Computed values

GaPSe3S [P1], at 600 K; r²SCAN+rVV10; frequency at 50% cumulative lattice thermal conductivity for 100 nm grains: 44 cm-1; frequency at 90% cumulative lattice thermal conductivity for 100 nm grains: 99 cm-1
CoGe [Pnma], at T = 600 K; r²SCAN; 50% quantile of the κ_L-weighted phonon frequency distribution: 97 cm-1; 90% quantile of the κ_L-weighted phonon frequency distribution: 209 cm-1
ordered In0.5Al0.5P [P-4m2]; r²SCAN + spin-orbit coupling; undoped electrical conductivity over relaxation time along the a axis at 900 K: 6.6e-05 ×10¹⁸ per Ω m s; σ_cc/τ at zero doping and T = 900 K: 8.1e-05 ×10¹⁸ per Ω m s
SrNiSn3 [I4mm]; PBEsol + spin-orbit coupling; ρ (I ∥ a) at 300 K: 19 μΩ·cm; electrical resistivity along the c axis at 300 K: 26 μΩ·cm
Mn3Sn2 [Pnma], at T = 300 K; r²SCAN; third-order anharmonic force in classically sampled thermal configurations as a percent of the harmonic force: 19; percentage contribution of four-phonon processes to the scattering of heat-carrying phonons: 5; percentage contribution of tunneling to thermal conductivity: 9
stannite CuZn2InS4 [I-42m], holes; HSE06 + spin-orbit coupling; S (900 K, doping 1e+18 cm⁻³): 753 μV K⁻¹; S (900 K, doping 1e+19 cm⁻³): 555 μV K⁻¹; S (900 K, doping 1e+20 cm⁻³): 359 μV K⁻¹; S (900 K, doping 1e+21 cm⁻³): 176 μV K⁻¹
Mg2(SO3)(SO4) [P-1]; r²SCAN; static k value: 5.6
YCrTiO5 [Pbam]; r²SCAN+U (remark: without LO-TO splitting); ω_max(Γ): 885 cm-1
BaSiP2 [I-42d]; r²SCAN+rVV10 and r²SCAN; average longitudinal optical (LO) phonon energy: 31 meV
Sr5Cr2N6 [C2/c]; r²SCAN; average vibrational frequency of the strontium atoms: 130 cm-1; average vibrational frequency of the chromium atoms: 338 cm-1; average vibrational frequency of the nitrogen atoms: 418 cm-1
BaCd2Ge2 [I4/mmm], electrons in the conduction band; r²SCAN + spin-orbit coupling (remark: The undoped crystal's own electrons and holes change the coefficient by 10 μV/K or more up to 10²¹ per cm³ at 300 K, up to 10²¹ at 600 K and up to 10²¹ at 900 K, and the second set's often at heavier doping and lower temperature too. Those values, of which some even have their sign reversed, hang on the overlap, and on giving electrons and holes the same relaxation time. r2SCAN can close a real gap); S (900 K, doping 1e+18 cm⁻³): -8 μV K⁻¹; S (900 K, doping 1e+19 cm⁻³): -8 μV K⁻¹; S (900 K, doping 1e+20 cm⁻³): -10 μV K⁻¹; S (900 K, doping 1e+21 cm⁻³): -29 μV K⁻¹
Pt5AlP [P4/mmm]; PBEsol + spin-orbit coupling; ħω_max: 45 meV
GaAl2P3 [Cc]; r²SCAN (remark: without LO-TO splitting); ω_max(Γ): 444 cm-1
SrSiO3 [P212121]; r²SCAN; 44 component of the elastic stiffness tensor in Voigt notation: 26.8 GPa; 55 component of the elastic stiffness tensor in Voigt notation: 38.9 GPa; 66 component of the elastic stiffness tensor in Voigt notation: 43.9 GPa
K2ZnSi2O6 [C2221], at T = 300 K; r²SCAN; lattice contribution to the thermal conductivity parallel to a: 1.1 W/mK; lattice thermal conductivity along the b axis: 1.3 W/mK; κ_L along c: 1.9 W/mK
Ba3Nb6Si4O26 [P-62m]; r²SCAN (remark: has imaginary modes; without LO-TO splitting); ω_max(Γ): 1188 cm-1
Sr2ZnZrS5 [Cmc21]; r²SCAN + spin-orbit coupling (remark: The undoped crystal's own electrons and holes change the coefficient by 10 μV/K or more up to 10¹⁸ per cm³ at 900 K, and the second set's often at heavier doping and lower temperature too. Those values hang on the gap, and on giving electrons and holes the same relaxation time. r2SCAN usually makes a gap too narrow. HSE06 gives these bands a gap of 1.73 eV); undoped electrical conductivity over relaxation time along the a axis at 600 K: 0.00011 ×10¹⁸ per Ω m s; undoped electrical conductivity over relaxation time along the a axis at 900 K: 0.011 ×10¹⁸ per Ω m s; intrinsic σ/τ along b at 600 K: 1.2e-05 ×10¹⁸ per Ω m s; intrinsic σ/τ along b at 900 K: 0.00081 ×10¹⁸ per Ω m s; σ_cc/τ at zero doping and T = 600 K: 4.3e-05 ×10¹⁸ per Ω m s; σ_cc/τ at zero doping and T = 900 K: 0.0034 ×10¹⁸ per Ω m s
Li2CdSn [Fm-3m]; PBEsol + spin-orbit coupling; relative increase in electrical resistivity with temperature at 300 K: 0.35 % per K; 77 K resistivity: 4.3 μΩ·cm; electrical resistivity ρ at 300 K of a 8 nm wire oriented along the most favourable of the three axes: 30 μΩ·cm; electronic mean free path λ at T = 300 K weighted by contribution to the current: 6.7 nm; Drude scattering time τ at 300 K: 5.9 fs; κ_e (Wiedemann–Franz, 300 K): 37 W/mK
ZrRhSb [F-43m]; r²SCAN; ω_LO,max: 246 cm-1
ZnTiF6 [R-3], at 300 K; r²SCAN; lattice contribution to the thermal conductivity parallel to a: 3.2 W/mK; lattice thermal conductivity along the b axis: 3.2 W/mK; κ_L along c: 4.3 W/mK
Sb3AsTe6 [P21/m]; r²SCAN + spin-orbit coupling (remark: The undoped crystal's own electrons and holes change the coefficient by 10 μV/K or more up to 10¹⁹ per cm³ at 300 K, up to 10²⁰ at 600 K and up to 10²⁰ at 900 K, and the second set's often at heavier doping and lower temperature too. Those values, of which some even have their sign reversed, hang on the gap, and on giving electrons and holes the same relaxation time. r2SCAN usually makes a gap too narrow. HSE06 gives these bands a gap of 0.28 eV); intrinsic Seebeck coefficient at 300 K: -151 μV K⁻¹; intrinsic Seebeck coefficient at 600 K: -105 μV K⁻¹; intrinsic Seebeck coefficient at 900 K: -90 μV K⁻¹
SrSn3Te4 [P4/mmm], mobile holes (h⁺); HSE06 + spin-orbit coupling; maximum S²σ/τ at 300 K: 15 ×10¹⁰ W/(m K² s); maximum S²σ/τ at 600 K: 32 ×10¹⁰ W/(m K² s); maximum S²σ/τ at 900 K: 51 ×10¹⁰ W/(m K² s)
Na5Co2S4Br [I4mm]; r²SCAN; rms thermal displacement of Na atoms parallel to c at 298 K: 0.155 angstrom; rms displacement of Na perpendicular to c at 298 K: 0.148 angstrom; rms thermal displacement of Co atoms parallel to c at 298 K: 0.105 angstrom; rms displacement of Co perpendicular to c at 298 K: 0.108 angstrom; rms thermal displacement of S atoms parallel to c at 298 K: 0.108 angstrom; rms displacement of S perpendicular to c at 298 K: 0.111 angstrom
BaPtV2O8 [P-3]; r²SCAN; single-axis rms displacement u_rms (Ba, 0 K): 0.042 angstrom; single-axis rms displacement u_rms (Pt, 0 K): 0.028 angstrom; single-axis rms displacement u_rms (V, 0 K): 0.038 angstrom; single-axis rms displacement u_rms (O, 0 K): 0.061 angstrom